- gaseous Rh(Me-amd)(CO)2, name: dicarbonyl(N,N'-dimethylacetamidinato)rhodium: ωB97X-D3(BJ) ZPE 4.066 eV
- gaseous Ru(CO)⁻, doublet, anion of: carbonylruthenium: ωB97X-D3(BJ) ZPE 0.202 eV